{"compound": "TiRuNi2Si5", "space_group": "P3m1", "method": "DFT (PBEsol)", "density of electronic states g(E) within roughly 0.2 eV on either side of the Fermi level [states/eV per atom]": 0.306}
{"compound": "TiRuIr2Si5", "space_group": "P3m1", "system": "on the lattice of TiRuNi2Si5", "method": "r2SCAN meta-GGA", "density of electronic states g(E) within roughly 0.2 eV on either side of the Fermi level [states/eV per atom]": 0.455}